{"formula": "Mg2AuAg", "sg": "Fm-3m", "xc": "PBEsol", "V/N [Å3/atom]": 17.4}